First-principles data

Hf₅ZnSn₃ (P6₃/mcm) | r²SCAN | shear modulus 76 GPa | Young's modulus 189 GPa
ScIr₃B (Pm3̄m) | GGA-PBEsol | shear modulus 134 GPa | Young's modulus 343 GPa
SrMgAg₂ (Pnma) | r²SCAN | shear modulus 15 GPa | Young's modulus 39 GPa
TiS3 (P21/m) | r²SCAN+rVV10 | shear modulus 27 GPa | Young's modulus 68 GPa
Ba₂Cu₂O₃ (C2/m) | r²SCAN | shear modulus 18 GPa | Young's modulus 48 GPa
calcite-type CrBO₃ | r²SCAN | shear modulus 125 GPa | Young's modulus 314 GPa
DyAl3 (Pm-3m) | r²SCAN | shear modulus 72 GPa | Young's modulus 168 GPa
LaTiGe₃ (P6₃/mmc) | r²SCAN | shear modulus 68 GPa | Young's modulus 164 GPa
ThTe (Pm-3m) | r²SCAN+rVV10 | shear modulus 57 GPa | Young's modulus 142 GPa
SrNi2As2 (I4/mmm) | r²SCAN+rVV10 | shear modulus 32 GPa | Young's modulus 82 GPa
Sc₃SiTe₂ (C2/m) | r²SCAN+rVV10 | shear modulus 46 GPa | Young's modulus 114 GPa
LaPtGe₂ (Immm) | r²SCAN | shear modulus 61 GPa | Young's modulus 155 GPa
LuGa3 (Pm-3m) | r²SCAN | shear modulus 42 GPa | Young's modulus 108 GPa
Y₂TiSnO₇ (Imma) | r²SCAN | shear modulus 106 GPa | Young's modulus 269 GPa
Li₂PtAl (F4̄3m) | r²SCAN | shear modulus 41 GPa | Young's modulus 106 GPa
WC-type VN | r²SCAN | shear modulus 279 GPa | Young's modulus 664 GPa [measured: VN (Fm-3m): shear modulus 159 GPa (isotropic average); VN (NaCl type, Fm-3m): Young's modulus 357 GPa]
MgTi₄N₅ (I4/m) | r²SCAN | shear modulus 204 GPa | Young's modulus 490 GPa
Mn₃FeSi₄ (R3) | r²SCAN | shear modulus 113 GPa | Young's modulus 282 GPa
Cu₂SiTe₃ (Imm2) | r²SCAN+rVV10 | shear modulus 28 GPa | Young's modulus 72 GPa
PdSe2O5 (C2/c) | r²SCAN+rVV10 | shear modulus 18 GPa | Young's modulus 45 GPa
TaNiSi (Pnma) | r²SCAN | shear modulus 108 GPa | Young's modulus 282 GPa
BaCu₂O₂ (I4₁/amd) | r²SCAN | shear modulus 23 GPa | Young's modulus 62 GPa
BaZnAsF (P4/nmm) | r²SCAN | shear modulus 31 GPa | Young's modulus 79 GPa
ScTi₃N₄ (Cmmm) | r²SCAN | shear modulus 194 GPa | Young's modulus 471 GPa
Mo4FeB3 (I4/mcm) | r²SCAN | shear modulus 162 GPa | Young's modulus 411 GPa
BaCuSF (P4/nmm) | r²SCAN+rVV10 | shear modulus 32 GPa | Young's modulus 84 GPa
orthorhombic MgGeN2 (Pna21) | r²SCAN+rVV10 | shear modulus 91 GPa | Young's modulus 231 GPa
Cu₅Ag₄ (I4/mmm) | r²SCAN | shear modulus 32 GPa | Young's modulus 88 GPa
BaTaO₃ (Pm3̄m) | r²SCAN | shear modulus 101 GPa | Young's modulus 258 GPa
MgZrO₃ (R3c) | r²SCAN | shear modulus 89 GPa | Young's modulus 226 GPa
SrPd₂P₂ (I4/mmm) | r²SCAN+rVV10 | shear modulus 56 GPa | Young's modulus 146 GPa
Ca₂PI (R3̄m) | r²SCAN+rVV10 | shear modulus 25 GPa | Young's modulus 62 GPa